## Fddd TiSi2(111) on Pbam Bi2Al4O9(010)
r²SCAN+rVV10 with HSE06 band edges results
remark: this method failed a lab check: a barrier's change between two metals on one substrate
electron barrier: 1.52 eV
hole barrier: 2.34 eV

## P-3m1 SiTe2(01-11) on P42/mnm TiO2(100)
r²SCAN+rVV10 results
shortest distance across: 1.65 Å
interface dipole: -0.300 eV

## orthorhombic ScHfZr (space group Cmcm), partner: GaN(10-10), face: (0 1 0)
r²SCAN+rVV10 with HSE06's edges results
Schottky barrier for electrons against GaN(10−10) by r2SCAN+rVV10 with HSE06's edges: 0.84 eV
Schottky barrier for holes against GaN(10−10) by r2SCAN+rVV10 with HSE06's edges: 2.40 eV

## a-Hf0.6Mg0.4O1.6/4H-SiC
r²SCAN with hybrid band edges results
remark: a learned potential made the glass; this method failed a lab check: barrier for electrons
electron barrier: 0.804 eV

## orthorhombic antiperovskite Ca3AsN (100) with a CaF2-type NiSi2 (110) overlayer
r²SCAN+rVV10 results
remark: this method failed a lab check: work of separation
work of separation: 0.981 J/m²

## β-NaFeO2-type CdGeN2
r2SCAN results
electron mass in the lightest direction: 0.16 mₑ
electron mass in the heaviest direction: 0.17 mₑ
electrons' distance to the next band at their edge: 3.03 eV
electrons' least distance to the next band, among the states near their edge: 2.95 eV
distance from the electrons' edge to the other spin's: 0.00 eV
hole mass in the lightest direction: 0.82 mₑ

## tetragonal LaOF (100) with a pyrite-type PdAs2 (110) overlayer, fit 4
r²SCAN+rVV10 results
shortest distance across: 2.20 Å
interface dipole: 1.84 eV

## rhombohedral LiCoO2 (10-14)/cubic CaTe (100) interface
r²SCAN+rVV10 with HSE06 band edges results
valence offset (film less substrate): -1.86 eV
conduction offset (film less substrate): 0.365 eV